theta-Al2Cu by rMS-RPBEl → average DOS within approximately ±0.2 eV of the Fermi level 0.344 states/eV per atom
Pd2CuZn5 (I4/mmm) by LDA → ΔHf -0.33 eV per atom
CsGaAsH (P3m1), on the lattice of CsGaPH by PBEsol → frequency of the lowest Γ-point optical mode (negative values denote imaginary frequencies) 69.39 1/cm
Pb2Zn2STe3 (Pm) by LDA (remark: without LO-TO splitting) → highest optical phonon frequency at Γ 279 1/cm
Ga3BP4 (R3m) by r2SCAN+D4 → calculated bandgap energy 1.03 eV
Cu3TaSe3Te (R3m) by AM05+U → electron effective mass m* 0.98 m_e
AuIn4 (Ccce) by PBEsol+D3 → average DOS within approximately ±0.4 eV of the Fermi level 0.390 states/eV per atom
Al3P2As (P3m1), +2.25% (0001) biaxial strain, out-of-plane dimension fixed by ωB97X → calculated bandgap energy 6.61 eV